{"compound": "(101)-oriented Y₅NiAu₄ surface", "space_group": "P4/mmm", "system": "10.3 Å thick film", "method": "PET-OMat-S (machine-learned potential)", "surface energy [J/m²]": 1.01}
{"compound": "VN", "space_group": "I41md", "system": "(110) surface, 4.7 Å film", "method": "SevenNet-0 (machine-learned potential)", "surface energy [J/m²]": 2.30}